{"compound": "isolated Se adatom on an unsupported 1T-SnSe2 monolayer", "method": "dielectric-dependent range-separated hybrid r2SCAN", "remark": "one charge is never the lowest in HSE06 (negative U); such values missed their lab check", "transition level above valence band (+2/+1) [eV]": 0.83, "transition level below conduction band (+2/+1) [eV]": 1.53, "transition level relative to the vacuum level (+2/+1) [eV]": -6.21, "transition level above valence band (+1/0) [eV]": 0.75, "transition level below conduction band (+1/0) [eV]": 1.61, "transition level relative to the vacuum level (+1/0) [eV]": -6.30}
{"compound": "Hf(NEtMe)4 adsorbed on bare C54-TiSi2(001)", "system": "coverage 0.64 × 10¹⁴ cm⁻², molecular state", "method": "r2SCAN+rVV10", "remark": "the thin slab distorts; the surface is metastable, as it has a lower form", "net Bader charge on the adsorbate [e]": -0.28, "work function change on adsorption [eV]": -0.80}
{"compound": "Si (Fd-3m) with In on 0.463% of the Si sites (2.3×10²⁰ cm⁻³)", "system": "periodic array of neutral dopants, at the undoped r2SCAN lattice, no spin-orbit coupling", "method": "DFT (r2SCAN)", "remark": "the same calculation in HSE06 missed its lab check", "optical effective mass (undoped host with as many holes in rigid bands) [m_e]": 0.333, "unscreened plasma energy (undoped host with as many holes in rigid bands) [eV]": 0.975}
{"compound": "bare W(110)", "system": "surface W atom (bonded to 10 W, and to Si of the adsorbate; 0.1 Å above the adsorbate-free surface's top heavy atom) beside reacted SiH2Cl2 (split into SiH2 (on W) and 2 × Cl (on W)), coverage 0.88 per nm²", "method": "RPBE ΔSCF on r2SCAN+rVV10 geometries", "remark": "its lab check passed, but had no case like this; other products may be lower", "core-level W 4f7/2 binding energy (from the Fermi level, calibrated to one measured line) [eV]": 31.18, "core-level W 4f7/2 binding-energy shift (relative to the substrate's own line) [eV]": -0.21}
{"compound": "isolated neutral Rb–Ba atom pair", "system": "ΔE = E_pair − ΣE_atom, lowest electronic state identified", "method": "scalar-relativistic r2SCAN", "remark": "not checked against measurements", "interaction energy (0.8 Å apart) [eV]": 613.4, "interaction energy (0.9 Å apart) [eV]": 396.3, "interaction energy (1 Å apart) [eV]": 268.9, "interaction energy (1.1 Å apart) [eV]": 188.0, "interaction energy (1.2 Å apart) [eV]": 133.6, "interaction energy (1.3 Å apart) [eV]": 95.34}
{"compound": "threefold-coordinated Si atom (O_3≡Si•) near the interface of SiO2 on polar 4H-SiC faces", "system": "4.6 Å into the amorphous SiO2 from interface 1, the Si face, (0001), of 4H-SiC against SiO2, total charge 0, reaction: Si-H + HF → Si-F + H2", "method": "HISS + transition-state theory with a kT/h prefactor", "remark": "one path at one site in one model; not checked against measurements", "log10 of the zero-point-corrected forward rate per second (at 125 °C)": -8.3, "log10 of the zero-point-corrected forward rate per second (at 400 °C)": 0.6, "log10 of the zero-point-corrected reverse rate per second (at 125 °C)": -23.9, "log10 of the zero-point-corrected reverse rate per second (at 400 °C)": -8.7}
{"compound": "InP", "space_group": "F-43m", "system": "S on P's site at the intrinsic stacking fault on (111), charge +1", "method": "HSE06 on r2SCAN geometries (VASP)", "remark": "not checked against measurements; uncertain by about 0.005 eV from the potential step across the fault", "segregation energy (on the site nearest the fault plane, negative if bound, from the side of the polar fault on which the guest's energy is lower) [eV]": 0.009, "segregation energy (on the lowest site near the fault, negative if bound, from the side of the polar fault on which the guest's energy is lower) [eV]": -0.008}
{"compound": "reaction TaNI* → TaN* + I* on N-terminated ε-TaN(10-11)", "method": "harmonic transition-state theory on optB88-vdW//rev-vdW-DF2", "remark": "the same calculation in rev-vdW-DF2 missed its lab check on barriers", "log10 of the forward rate constant in s⁻¹ (200 °C)": 10.8, "log10 of the forward rate constant in s⁻¹ (300 °C)": 11.1, "log10 of the forward rate constant in s⁻¹ (400 °C)": 11.3, "log10 of the backward rate constant in s⁻¹ (300 °C, per site at unit coverages)": 9.8}
{"compound": "a 5-layer stack of WS2 in AbA BaB CbC BaB AbA stacking", "system": "sites lettered from the bottom, anions in capitals", "method": "optB86b-vdW", "remark": "not checked against measurements", "mean electrostatic potential at layer 2's atoms minus layer 1's (from the bottom) [mV]": 7.9, "mean electrostatic potential at layer 3's atoms minus layer 2's (from the bottom) [mV]": 57.4, "mean electrostatic potential at layer 4's atoms minus layer 3's (from the bottom) [mV]": -57.4, "mean electrostatic potential at layer 5's atoms minus layer 4's (from the bottom) [mV]": -7.9}
{"compound": "CCHCHCHCCHC* → CCHCHCHC* + CHC* on Ir(111)", "method": "harmonic transition-state theory on optB88-vdW//rev-vdW-DF2", "remark": "the same calculation in rev-vdW-DF2 missed its lab check on barriers", "log10 of the forward rate constant in s⁻¹ (200 °C)": -1.4, "log10 of the forward rate constant in s⁻¹ (300 °C)": 1.4, "log10 of the forward rate constant in s⁻¹ (400 °C)": 3.4, "log10 of the backward rate constant in s⁻¹ (300 °C, per site at unit coverages)": 1.5}
{"compound": "reaction Ru(Me-amd)2* + H* → Ru(Me-amd)* + HMe-amd* on Ru/Si-terminated CsCl-type RuSi(110)", "system": "HMe-amd: N,N'-dimethylacetamidine, Me-amd: N,N'-dimethylacetamidinate", "method": "harmonic transition-state theory on r2SCAN+rVV10//rev-vdW-DF2", "remark": "the same calculation in rev-vdW-DF2 missed its lab check on barriers; the barrier may be far too high, as the path may not begin at the reactant's lowest pose; DFT didn't follow the whole path", "log10 of the forward rate constant in s⁻¹ (200 °C, per site at unit coverages)": -11.1, "log10 of the forward rate constant in s⁻¹ (300 °C, per site at unit coverages)": -7.0, "log10 of the forward rate constant in s⁻¹ (400 °C, per site at unit coverages)": -4.1, "log10 of the backward rate constant in s⁻¹ (300 °C, per site at unit coverages)": 0.5}
{"compound": "gaseous [LiBr]2", "system": "name: lithium bromide dimer", "method": "ωB97X-D3(BJ)", "harmonic wavenumber (mode 1 of 6 in ascending order) [cm-1]": 138, "harmonic wavenumber (mode 2 of 6 in ascending order) [cm-1]": 152, "harmonic wavenumber (mode 3 of 6 in ascending order) [cm-1]": 349, "harmonic wavenumber (mode 4 of 6 in ascending order) [cm-1]": 445, "harmonic wavenumber (mode 5 of 6 in ascending order) [cm-1]": 446, "harmonic wavenumber (mode 6 of 6 in ascending order) [cm-1]": 511}
{"compound": "clean NiAl(110)", "system": "surface Al atom (bonded to 6 Ni and 2 Al, and to N of the adsorbate; 0.4 Å above the adsorbate-free surface's top heavy atom; one of 2 alike) beside intact adsorbed Zr(NMe2)4, coverage = 1.08/nm2", "method": "RPBE ΔSCF on r2SCAN+rVV10 geometries", "remark": "its lab check passed, but had no case like this", "core-level Al 2p3/2 binding-energy shift (relative to the substrate's own line) [eV]": 0.20}
{"compound": "amorphous Si42C10O64 cell representing H-free SiOC with 9 at.% C", "system": "reaction Si-O + NH3 → Si-NH2 + H-O of one molecule with one Si-O bond, a single typical 1.61 Å bond between the attacked Si (bound to 4 O) and the leaving O (bound to 2 Si, bond angle 129°)", "method": "rev-vdW-DF2 on r2SCAN+rVV10 geometries", "remark": "not checked against measurements; the glass is a bond-switching model", "energy of the molecule beside the bond before it reacts (relative to the free gas and the empty glass) [eV]": -0.40}
{"compound": "electron-impact dissociative attachment of ICl2 gas forming ICl and Cl⁻", "method": "PBE0-D3(BJ)//ωB97X-D3(BJ)", "remark": "not checked against measurements", "thermochemical threshold energy at 0 K [eV]": -2.42}
{"compound": "polar orthorhombic (Pca21) ZrO2 with Ti on 6.25% of the cation sites", "system": "clamped to the polar phase's (111) plane at +1% biaxial strain, in its own lowest orientation, one quasi-random Zr30Ti2O64 cell", "method": "DFT-PBEsol", "remark": "not checked against measurements", "energy relative to the polar Pca21 film [meV per formula unit]": 0.0}
{"compound": "amorphous In-Ga-Zn oxide (In:Ga:Zn = 1:1:2)", "system": "Zn atom (neighbours O at 1.99, 2.03, 2.05 and 2.07 Å; H at 1.71 Å; nearest metal Zn at 2.91 Å; 1.71 Å from the defect) at interstitial H (charge 0; as H on metal; nearest metals Zn at 1.7 Å, Zn at 1.7 Å, Ga at 2.7 Å, Zn at 3.1 Å and In at 3.2 Å)", "method": "HSE06 on r2SCAN geometries", "remark": "a learned potential made the glass; the structure isn't a minimum in HSE06; this form is never the stable one in HSE06", "net s spin on the atom (in its PAW sphere) [electrons]": -0.007, "net p spin on the atom (in its PAW sphere) [electrons]": 0.006, "net d spin on the atom (in its PAW sphere) [electrons]": 0.056}
{"compound": "atomic H adsorbed on Ni/Si-terminated NiSi(111)", "method": "rev-vdW-DF2", "remark": "this method missed its lab check", "formation energy (against H2(g)) [eV]": -0.61}
{"compound": "acac* + CH3CH2OH* → Hacac* + CH3CH2O* on Ru(0001)", "system": "Hacac: acetylacetone (enol), acac: acetylacetonate", "method": "harmonic transition-state theory on r2SCAN+rVV10//rev-vdW-DF2", "remark": "the same calculation in rev-vdW-DF2 missed its lab check on barriers", "log10 of the forward rate constant in s⁻¹ (200 °C, per site at unit coverages)": 12.2, "log10 of the forward rate constant in s⁻¹ (300 °C, per site at unit coverages)": 12.3, "log10 of the forward rate constant in s⁻¹ (400 °C, per site at unit coverages)": 12.3, "log10 of the backward rate constant in s⁻¹ (300 °C, per site at unit coverages)": 11.3}
{"compound": "reaction of adsorbed TiCl4 with adsorbed AlH3 to give adsorbed AlH3Cl and adsorbed TiCl3 on Al-terminated γ-TiAl(110)", "method": "harmonic transition-state theory on r2SCAN+rVV10//rev-vdW-DF2", "remark": "the same calculation in rev-vdW-DF2 missed its lab check on barriers; a bond is so stretched that an adsorbate may be little more than its pieces; the energy of spin polarization is rev-vdW-DF2's; the slab's lower magnetic state isn't used", "log10 of the backward rate constant in s⁻¹ (300 °C, per site at unit coverages)": 6.9}
{"compound": "gas-phase ion-pair formation e⁻ + SnMeBr2 → SnMeBr⁺ + Br⁻ + e⁻", "method": "r2SCAN-D4//ωB97X-D3(BJ)", "remark": "not checked against measurements", "thermochemical threshold energy at 0 K [eV]": 7.16}
{"compound": "gaseous RuOCl2⁺", "system": "doublet, cation of: dichlorooxoruthenium", "method": "ωB97X-D3(BJ)", "zero-point energy [eV]": 0.161}
{"compound": "copper", "space_group": "Fm-3m", "system": "(111) cleavage with Bi replacing Cu atoms at the fracture plane, 4.52 Bi atoms/nm² (1 per 4 primitive surface cells), charge-neutral supercell, cleaved between atomic layers 2.06 Å apart, Bi on the relaxed cleavage surface", "method": "DFT (r2SCAN)", "Bader charge of Bi [e]": 0.09, "shortest Bi-Cu distance [Å]": 2.743, "height of Bi above the outermost host atom [Å]": 1.07}
{"compound": "isolated Ru adatom on single-layer WSe2", "method": "rev-vdW-DF2", "remark": "the same calculation in r2SCAN+rVV10 missed its lab check on barriers", "hopping diffusion barrier in the easiest direction [eV]": 1.003}
{"compound": "amorphous mixed oxide of indium, gallium and zinc in the atomic proportions 1:3:2", "system": "Ga atom (bonded to 4 O; to 5 O without the defect; 2.32 Å from the defect) at an O vacancy (charge +2; the missing O was bonded to 3 Ga; nearest metals Ga at 2.3 Å, Ga at 2.6 Å, Ga at 2.8 Å, Ga at 2.8 Å and Zn at 2.9 Å)", "method": "HSE06 on r2SCAN geometries", "remark": "such values missed their lab check; a learned potential made the glass", "quadrupole coupling C_Q of ⁷¹Ga [MHz]": 22.6}
{"compound": "gas-phase dissociative ionization e⁻ + GaH2(NEtMe) → GaH(NEtMe)⁺ + H + 2 e⁻", "method": "B2GP-PLYP-D3(BJ)//ωB97X-D3(BJ)", "remark": "not checked against measurements", "thermochemical threshold energy at 0 K [eV]": 9.66}
{"compound": "amorphous InGaZnO4 (cooled at 270 K/ps)", "system": "Ga atom (bonded to 4 O; 2.60 Å from the defect) at interstitial H (charge +1; as a hydroxyl; nearest metals Zn at 2.5 Å, Ga at 2.6 Å, In at 2.6 Å, Zn at 2.9 Å and In at 3.1 Å)", "method": "LAK on r2SCAN geometries", "remark": "such values missed their lab check; a learned potential made the glass; the sign means little, as η is near 1", "quadrupole coupling C_Q of ⁷¹Ga [MHz]": -21.5}
{"compound": "gaseous HfBr3", "system": "10 Pa in 100 Pa of N2", "method": "unimolecular rate theory on r2SCAN-D4//PBE0-D3(BJ)", "remark": "the same calculation in ωB97M-V missed its lab check on main-group rates", "log10 of an upper bound on the total one-step unimolecular decomposition rate in s⁻¹ (100 °C)": -48.6, "log10 of an upper bound on the total one-step unimolecular decomposition rate in s⁻¹ (200 °C)": -35.5, "log10 of an upper bound on the total one-step unimolecular decomposition rate in s⁻¹ (300 °C)": -27.1, "log10 of an upper bound on the total one-step unimolecular decomposition rate in s⁻¹ (400 °C)": -21.3}
{"compound": "cation–anion codoped Pca2₁ Hf0.5Zr0.5O2 (Al on 12.5% of cation sites, F on 6.25% of anion sites)", "system": "fully relaxed Hf14Zr14Al4O60F4 supercell, one special quasi-random structure", "method": "HSE06 on r2SCAN+rVV10 geometries", "remark": "not checked against measurements; a more distorted form of the stress-free polar phase is lower", "calculated band gap (counting any defect levels) [eV]": 5.66}
{"compound": "O vacancy with 2 Al in place of Hf and Zr beside it near the interface of orthorhombic Hf0.5Zr0.5O2(100) on amorphous SiO2", "system": "in o-Hf0.5Zr0.5O2, 0.3 Å away from interface 1", "method": "HISS", "remark": "one site in one model; the same calculation in HSE06 missed its lab check", "transition level above valence band of orthorhombic Hf0.5Zr0.5O2 (+2/0) [eV]": 2.09, "transition level above valence band of orthorhombic Hf0.5Zr0.5O2 (0/-2) [eV]": 5.32}
{"compound": "electron-impact dissociative attachment of SiOFBr gas forming SiOF and Br⁻", "method": "B2GP-PLYP-D3(BJ)//ωB97X-D3(BJ)", "remark": "not checked against measurements", "thermochemical threshold energy at 0 K [eV]": 0.39}
{"compound": "the reaction SiFI3* → SiFI2* + I* on Si-terminated tetragonal MoSi2(112)", "method": "r2SCAN+rVV10//rev-vdW-DF2", "remark": "the same calculation in rev-vdW-DF2 missed its lab check; an adsorbate has partly split", "activation barrier from the adsorbed reactant [eV]": 0.01}